Computed values

LiRuAs (lithium ruthenium arsenide) (No. 189) / GGA-PBEsol / lowest zone-center optical phonon frequency (negative if imaginary): 144.2 cm^-1
Si2Se3S (No. 4) / LDA / ΔEf: -0.47 eV per atom
TaNi5 (Cmmm), -0.75% biaxial strain in the (001) plane / PET-OMat-S (machine-learned potential) / average volume per atom: 11.7 Å^3/atom
SnSi9 (tin silicide) (No. 82) / GFN1-xTB (tight binding) / aggregate shear-wave velocity VS: 3.999 km/s / Debye temperature from elastic constants: 468.7 K